DFT results

Task: estimate the r2SCAN+rVV10 result for CsLiHgS2 in Cmme.
Answer: volume per atom 26.9 Å3/atom

Q: What does r²SCAN give for CaAu₄In₅ in C2/m?
A: The plasma frequency ωp is 5.31 eV, the r.m.s. Fermi speed is 8.42 ×10⁵ m/s, the ρλ is 16.0 ×10⁻¹⁶ Ω m², the minimum plasma energy ħω_p is 4.84 eV, the max. plasma freq. is 5.67 eV and the ρλ product along the best axis is 14.7 ×10⁻¹⁶ Ω m².

Task: estimate the r²SCAN result for NaInTe₂ in I4/mcm.
Answer: non-SOC r2SCAN band gap 0.97 eV

Task: estimate the r²SCAN result for antimony-121 Mössbauer spectra of Rh₄Cu₃Sb in I4/mmm.
Answer: isomer shift at Sb nuclei (InSb standard) 3.22 mm/s, Sb Mössbauer quadrupole coupling constant e²qQ -0.83 mm/s, principal EFG component Vzz at the Sb site 1.89 ×10²¹ V/m² and EFG asymmetry parameter η at the Sb site 0.00

Q: What does r²SCAN give for Y₂O₂(O₂) in C2/m?
A: The shear modulus is 48.8 GPa, the tensile modulus is 132 GPa, the Poisson coefficient is 0.35, the volumetric mass density is 5.20 g/cm3, the bulk modulus B is 142 GPa and the A^U is 6.6.

Q: What does r²SCAN give for CaScTiPt₂ in I-4m2?
A: The plasma frequency ωp is 2.94 eV, the r.m.s. Fermi speed is 2.78 ×10⁵ m/s, the ρλ is 17.2 ×10⁻¹⁶ Ω m², the minimum plasma energy ħω_p is 2.91 eV, the max. plasma freq. is 2.95 eV and the ρλ product along the best axis is 16.8 ×10⁻¹⁶ Ω m².

Task: estimate the r²SCAN result for tin-119 Mössbauer spectra of Mg₁₆Zn₁₂Sn in Cm.
Answer: chemical isomer shift of tin relative to SnO₂ or CaSnO₃ 2.16 mm/s, quadrupole splitting ΔEQ of Sn -0.58 mm/s, principal EFG component Vzz at the Sn site 6.92 ×10²¹ V/m² and EFG asymmetry parameter η at the Sn site 0.21

Task: estimate the r²SCAN result for Co₁₄NiPd in Amm2.
Answer: 3d-projected local density of states at the Fermi level per eV per cobalt atom 0.76, 3d-projected local density of states at the Fermi level per eV per nickel atom 0.55 and 4d-projected local density of states at the Fermi level per eV per palladium atom 0.23

Q: What does r²SCAN give for Sc₅GeBi₂ in Pnma?
A: The mean atoms-in-molecules (AIM) basin volume for Sc is 14.4 Å³, the mean atoms-in-molecules (AIM) basin volume for Ge is 34.7 Å³ and the mean atoms-in-molecules (AIM) basin volume for Bi is 39.3 Å³.

Task: estimate the r²SCAN result for NbVMn in Imma (remark: metallic, and in good metals electrons carry most of the heat).
Answer: Pugh's ratio B/G 1.92, speed of sound (longitudinal) 6.03 km s⁻¹, shear wave velocity 3.34 km s⁻¹, average speed of sound 3.72 km s⁻¹, ΘD 455 K and κ_min 1.2 W/m·K

Task: estimate the r2SCAN+rVV10 result for Cs₂ZnZrS₄ in Fddd.
Answer: ΔE_hull 69 meV atom⁻¹, cohesive energy 4.20 eV atom⁻¹ and volumetric mass density 3.56 g/cm3

Q: What does r²SCAN give for SrAgRhF₆ in P312?
A: The first-order pressure coefficient of the electronic gap is 1.3 meV/GPa, the computed band gap volume deformation potential is -0.07 eV, the computed rate of change of the minimum vertical gap with the natural logarithm of volume is -0.26 eV and the bulk modulus B is 55.8 GPa.